When the aqueous conversion of [Cu(C4H4O6)(H2O)2]⁻ (roughly seesaw, singlet, ligand bound by 2 alcohol OH, protonated at coordinated alcohol O ×2) to [Cu(C4H4O6)(H2O)2]⁻ (seesaw, singlet, ligand bound by 1 alcohol OH and 1 carboxyl O, protonated at alcohol O and coordinated alcohol O) (ligand, in any protonation state: L-tartrate) is calculated with PBE0-D3(BJ)/SMD//B3LYP-D4 with no outer waters (remark: not checked against measurements), the standard Gibbs free energy change at 25 °C is -3.4 kJ/mol.
When Nb3Si2 (P4/mbm) is calculated with optB88-vdW//rev-vdW-DF2 (remark: not checked against measurements), the free energy of formation at 200 °C from harmonic phonons is -0.536 eV atom⁻¹, the free energy of formation at 300 °C from harmonic phonons is -0.531 eV atom⁻¹ and the free energy of formation at 400 °C from harmonic phonons is -0.526 eV atom⁻¹.
When O_i in amorphous InGaZnO4 generated with a cooling rate of 3 K/ps (where the defect of charge 0 is a peroxide species, first O coordinated to Ga at 2.02 Å and In at 2.22 Å, second to In at 2.16 and 2.24 Å, EF at the bottom of the conduction band, with respect to 1/2 O2) is calculated with r2SCAN (remark: a learned potential made the glass; not checked against measurements, and a related check on crystals missed; one site in one model), the E_f (q = 0) is 1.12 eV and the E_f (q = -2) is -0.64 eV.
We ran RPBE//rev-vdW-DF2 on the reaction MoCl5* + Si* → MoCl4* + SiCl* on Si-terminated tetragonal MoSi2(112) precovered with 16.9 Si per nm² (lateral cell area: 1.24 nm²) (remark: the surface itself rearranges; the layer rearranges into a lower form than its reference; the layer has a lower arrangement that the search missed) and found that its energy barrier measured from the isolated adsorbed reactants is 1.12 eV.
When N_O in amorphous In-Ga-Zn-O (In:Ga:Zn = 2:1:2) (where the host O had one 2.01 Å bond to Zn and three bonds to In of 2.08, 2.19 and 2.24 Å) is calculated with HSE06 (remark: a learned potential made the glass; not checked against measurements, and a related check on crystals missed; one site in one model), the transition level ε(+/−) measured from the VBM is 1.71 eV.
We ran DD-r²SCAN on interstitial N in monoclinic HfO2 (P21/c) (total magnetic moment 0 μB for q = +1 and 1 μB for q = 0, metastable configuration at q = 0) (remark: depends on the cell's size; from an extrapolated curve; such values missed their lab check) and found that its E_rel (q = 0, from the q = +1 geometry) is 0.79 eV and its Huang–Rhys factor in charge state 0, starting from the geometry of charge state +1 is 20.
When one W adatom on W(110) with substitutional Ni at x = 0.25 in the first atomic layer is calculated with r²SCAN+rVV10 (remark: not checked against measurements; the added element's arrangement is assumed), the ΔE_hop, easy direction is 1.564 eV and the exchange diffusion barrier with a surface atom is 1.634 eV.
When an O vacancy near the interface of SiO2 on polar 4H-SiC surfaces (2.6 Å from interface 1 on the amorphous SiO2 side, Si-face (0001) 4H-SiC/SiO2 interface, bonded to 2 Si atoms) is calculated with r2SCAN (remark: one site in one model; not converged with the cell's size; the same calculation in HSE06 missed its lab check), the E(+2/0) − EV in terms of the 4H-SiC valence band edge is 0.24 eV.